Computed values

RPBE gives an N dangling bond (backed by two Si) near the interface of nitrided SiO2 on Si0.75Ge0.25(110) strained to Si (0.3 Å into the amorphous SiO2 from interface 2, total charge 0, reaction: N• + H2 → N-H + H) (remark: one path at one site in one model; the released atom ends up bonded, not free; the reactants have a lower arrangement; not checked against measurements) an activation barrier in the forward direction of 0.74 eV and an energy difference between final and initial states, E_f − E_i of -0.97 eV.